GGA-PBE predicts that the (110) surface of Pb2SeS (space group P4/mmm) (6.1 Å film) has a mean distance to the nearest neighbour of 2.741 Å, a distance between the film's outermost nuclei of 2.875 Å and a shortest distance between two atoms of 2.675 Å.

GGA-PBEsol gives AgAu2 (010) (space group Immm, #71) (t_film = 10.2 Å) a density of states within about 0.2 eV of the Fermi level of 0.270 states/eV per atom.

GGA-PBE predicts that Ni2GeSi (010) (space group Pmc21, #26) (t_film = 11.5 Å) has a mean distance to the nearest neighbour of 2.306 Å, a distance between the film's outermost nuclei of 10.10 Å and a shortest distance between two atoms of 2.231 Å.

rev-vdW-DF2 predicts that SnHgS2 (space group R3m) has a lattice constant a of 4.011 Å, a lattice constant c of 22.61 Å, a density of 6.065 g/cm³, a mean distance to the nearest neighbour of 2.607 Å and a mean spacing of the layers of 7.535 Å.